Within PBEsol ΔSCF on r2SCAN+rVV10 geometries, a surface O atom (bonded to H and Si, and to In of the adsorbate; 0.1 Å above the adsorbate-free surface's top heavy atom) beside the adsorbed product of the step O-InMe2* → O-In(CH2)* + CH4 (earlier: InMe3 binds at O-H and loses Me as CH4) on α-cristobalite SiO2(101) with 4.9 single silanols per nm² (coverage 0.61 per nm²) (remark: its lab check passed, but had no case like this; the product may have lower forms) is found to have an O 1s BE (vs. E_vac of the adsorbate-free surface, one-point calibration to experiment) of 539.06 eV and a ΔBE(O 1s) vs. the substrate peak of 1.12 eV.
Within PBEsol ΔSCF on r2SCAN+rVV10 geometries, a surface O atom (bonded to H and 3 Hf; donating an H bond to Cl; 1.2 Å below the adsorbate-free surface's top heavy atom) beside reacted WCl6 (split into Cl5W (on Hf and O) and Cl (on Hf)) on OH-terminated m-HfO₂(1̄11) (terminal OH: 2.3 nm⁻², bridging OH: 2.3 nm⁻²) (surface coverage 0.76 nm⁻²) (remark: its lab check passed, but had no case like this; other products may be lower) is found to have an O 1s BE (vs. E_vac of the adsorbate-free surface, one-point calibration to experiment) of 536.93 eV and a ΔBE(O 1s) vs. the substrate peak of 1.59 eV.